Q: What does r²SCAN+rVV10 give for Y/Ta co-doped orthorhombic Pbcn Hf₀.₅Zr₀.₅O₂ with 6.25% Y and 6.25% Ta on the cation sites (on a (001) polar-phase template at -2% epitaxial strain, in its own energetically favored orientation, one Hf₁₄Zr₁₄Y₂Ta₂O₆₄ quasirandom configuration)?
A: The effective coordination number of yttrium is 5.9, the mean bond distance of Y to its bonded neighbours is 2.220 Å, the effective coordination number of hafnium is 5.7, the mean bond distance of Hf to its bonded neighbours is 2.074 Å, the effective coordination number of zirconium is 5.7 and the mean bond distance of Zr to its bonded neighbours is 2.089 Å.